Simulation summary

Q: What does r²SCAN give for Se on Si's site next to interstitial O in diamond cubic Si [Fd-3m] (charge +2) (remark: such values missed their lab check; one k-point can split like atoms by about 0.3 eV; the frozen core may make Si's shifts 10 to 20% too large)?
A: The initial-state chemical shift of the Si 2p binding energy with respect to the defect-free host, averaged over 2 atoms located 3.8 Å from the center of the defect is 0.30 eV, the initial-state chemical shift of the Si 2p binding energy with respect to the defect-free host, averaged over 2 atoms located 4.5 Å from the center of the defect is 0.62 eV, the initial-state Si 2p BE shift vs. pristine bulk (one atom, 4.7 Å from defect center) is 0.27 eV, the initial-state Si 2p BE shift vs. pristine bulk (one atom, 4.8 Å from defect center) is 0.64 eV and the initial-state Si 2p BE shift vs. pristine bulk (one atom, 5.2 Å from defect center) is 0.56 eV.